[PBEsol+DMFT at 600 K] double perovskite Ba2MnWO6, double counting: following, kelvin: 600: relative DMFT spectral weight of the magnetic ions at the poorer gap edge (taken as 0 for no gap or a gap set by a wide band) = 2 %
[PBE] HfVAl [Cmcm, no. 63]: E_f = -0.3 eV per atom
[r2SCAN+rVV10] Y2CuSe3Br [P3m1, no. 156]: magnetic moment = 0.0 Bohr magnetons per atom
[r²SCAN] Ta2ReIr5B [P4/nmm, no. 129]: magnetic moment = 0.0 Bohr magnetons per atom